DFT results

At the PBEsol ΔSCF on r2SCAN+rVV10 geometries level, a surface Hf atom (bonded to 6 O, and to Cl of the adsorbate; 3.3 Å below the adsorbate-free surface's top heavy atom) beside intact adsorbed BCl3 on amorphous HfO2 bearing 6.7 OH groups per square nanometer (surface coverage 0.84 nm⁻²) (remark: its lab check passed, but had no case like this; one small patch, and a learned potential made the glass; a bond of the surface opens; less sure for a transition metal in a compound) shows a Hf 4f7/2 CLS relative to the substrate component of 0.34 eV.